First-principles data

| formula | case | functional | remark | result |
|---|---|---|---|---|
| hydroxylated monoclinic ZrO2(-111), with 4.5 bridging OH per nm² | surface O atom (bonded to H and 2 Zr, and to Si of the adsorbate; 0.2 Å above the adsorbate-free surface's top heavy atom) beside intact adsorbed trisilylamine, coverage 0.75 per nm² | PBEsol ΔSCF on r2SCAN+rVV10 geometries | its lab check passed, but had no case like this | O 1s core-level binding energy (CLBE, from the surface's pre-adsorption vacuum level, aligned to one measured peak) 536.83 eV; ΔBE(O 1s) vs. the substrate peak 2.00 eV |
| clean (0001)-oriented α-Al2O3 surface | surface O atom (bonded to 3 Al, and to Ti of the adsorbate; 0.1 Å below the adsorbate-free surface's top heavy atom; one of 3 alike) beside intact adsorbed TiF4, adsorbed at an areal density of 0.73/nm² | HSE06 ΔSCF on r2SCAN+rVV10 geometries | its lab check passed, but had no case like this; partly dissociated, with a bond stretched by over 18% | O 1s core-level binding energy (CLBE, from the surface's pre-adsorption vacuum level, aligned to one measured peak) 536.40 eV; ΔBE(O 1s) vs. the substrate peak 1.16 eV |
| bare Ta(110) surface | O atom (bonded to 3 Ta of the surface) of reacted N2O (split into N2 (on Ta) and O (on Ta)), adsorbed at an areal density of 0.81/nm² | r2SCAN ΔSCF on r2SCAN+rVV10 geometries | other products may be lower | binding energy of the O 1s photoemission line (zero at the Fermi level, calibrated using one measured line) 530.67 eV |
| TMS-functionalized α-cristobalite SiO2(101) with 2.4 O-TMS and 2.4 OH per nm² | O atom (in a molecule with no bond to the surface; bonded to P; accepting an H bond from O) of intact adsorbed BuPO3H2, adsorbed at an areal density of 0.61/nm² | PBEsol ΔSCF on r2SCAN+rVV10 geometries | its lab check passed, but had no case like this; one of several forms of this termination | O 1s core-level binding energy (CLBE, from the surface's pre-adsorption vacuum level, aligned to one measured peak) 535.88 eV; ΔBE(O 1s) vs. the substrate peak -1.34 eV |
| Si(100)-(2×1), with one OH and one H on each dimer, and every OH on the same side of the row | surface O atom (bonded to Si, and to Si of the adsorbate; 0.1 Å below the adsorbate-free surface's top heavy atom; one of 2 alike) beside the adsorbed product of the step O-H* + O-SiH2Cl* → (O)2SiH2* + HCl (earlier: SiH2Cl2 binds at O-H and loses Cl as HCl), coverage 0.85 per nm² | r2SCAN ΔSCF on r2SCAN+rVV10 geometries | its lab check passed, but had no case like this; the surface is metastable, as it has a lower form; the product may have lower forms | O 1s core-level binding energy (CLBE, from the surface's pre-adsorption vacuum level, aligned to one measured peak) 536.03 eV |
| (010)-oriented β-Ga2O3 with a hydroxylated surface (terminal OH: 5.8 × 10¹⁴ cm⁻², bridging OH: 5.8 × 10¹⁴ cm⁻²) | surface O atom (bonded to H and Ga, and to Al of the adsorbate; 0.1 Å below the adsorbate-free surface's top heavy atom; one of 2 alike) beside the adsorbed product of the step O-H* + AlMe3 → O-AlMe2* + CH4, adsorbed at an areal density of 0.73/nm² | HSE06 ΔSCF on r2SCAN+rVV10 geometries | its lab check passed, but had no case like this; the product may have lower forms | O 1s core-level binding energy (CLBE, from the surface's pre-adsorption vacuum level, aligned to one measured peak) 536.74 eV; ΔBE(O 1s) vs. the substrate peak 0.98 eV |
| amorphous Ta2O5 with 4.7 OH per nm² | surface O atom (bonded to Ta, and to Si of the adsorbate; accepting an H bond from O; 1.2 Å below the adsorbate-free surface's top heavy atom) beside reacted SiCl4 (split into Cl3Si (on O) and Cl (with no bond to the surface)), coverage 0.79 per nm² | PBEsol ΔSCF on r2SCAN+rVV10 geometries | its lab check passed, but had no case like this; one small patch, and a learned potential made the glass; the surface is metastable, as it has a lower form; other products may be lower | O 1s core-level binding energy (CLBE, from the surface's pre-adsorption vacuum level, aligned to one measured peak) 535.72 eV; ΔBE(O 1s) vs. the substrate peak 0.38 eV |
| amino-functionalized (001) facet of monoclinic-phase HfO2, carrying 3.8 NH2 bridges and 3.8 OH bridges per nm² | O atom (in OH; bonded to H, and to 2 Hf of the surface) of reacted H2O (split into OH (on Hf) and H (on N)), adsorbed at an areal density of 0.95/nm² | PBEsol ΔSCF on r2SCAN+rVV10 geometries | its lab check passed, but had no case like this; the surface is metastable, as it has a lower form; other products may be lower | O 1s core-level binding energy (CLBE, from the surface's pre-adsorption vacuum level, aligned to one measured peak) 535.91 eV; ΔBE(O 1s) vs. the substrate peak 1.10 eV |